Simulation summary

RPBE//rev-vdW-DF2 run on Mo(N(CH3)2)4 adsorbed on Mo(110) precovered with 5.7 CH3 per nm², 1.75 nm² of surface per periodic cell (remark: the same calculation in rev-vdW-DF2 missed its lab check on clean surfaces) finished: adsorption energy (negative if bound) = 3.51 eV